Calculated properties

rhombohedral I3 P1 in R-3, neutral interstitial F atom (Fᵢ), supercell of 32 atoms; PBEsol+D3(BJ); cell spin magnetic moment: 1 Bohr magnetons; max. atomic spin moment ms: 0.118 Bohr magnetons
B1 P1, Ge-for-B substitution (Ge_B) in a sheet, on 1 of 16 sublattice sites; DFT-r2SCAN (remark: doubtful); cell spin magnetic moment: 1 Bohr magnetons
cubic Al1 Cs1 O2 in Fd-3m, Ge-for-Al substitution (Ge_Al), on 1 of 8 sublattice sites; rSCAN; cell spin magnetic moment: 1 Bohr magnetons; max. atomic spin moment ms: 0.200 Bohr magnetons
WMoAl10 in P312, Fe substituting for Al (site 5 of 5), 1 in 40; DFT-PBE (remark: doubtful); cell spin magnetic moment: 2.71 Bohr magnetons